Computed values

the gas-phase dissociative electron attachment e⁻ + ZnCl(NEtMe) → ZnCl + NEtMe⁻ was studied in r2SCAN-D4//ωB97X-D3(BJ) (remark: not checked against measurements), where its reaction threshold energy from thermochemistry at 0 K equals 2.19 eV. the gas-phase dissociative ionization e⁻ + Ni(CO)(PMe3) → Ni(PMe3)⁺ + CO + 2 e⁻ was studied in PBE0-D3(BJ)//ωB97X-D3(BJ) (remark: not checked against measurements; the double hybrid and the other functionals disagree), where its reaction threshold energy from thermochemistry at 0 K equals 7.55 eV. the reaction Zn(GeH3)Cl(g) + e⁻ → Zn(GeH3)⁻(g) + Cl(g) was studied in ωB97M-V//ωB97X-D3(BJ) (remark: not checked against measurements), where its reaction threshold energy from thermochemistry at 0 K equals 3.05 eV. Within ωB97M-V//ωB97X-D3(BJ), the gas-phase dissociative electron attachment e⁻ + GeMe3(OSiMe3) → GeMe3⁻ + OSiMe3 (remark: not checked against measurements) is found to have a reaction threshold energy from thermochemistry at 0 K of 3.56 eV.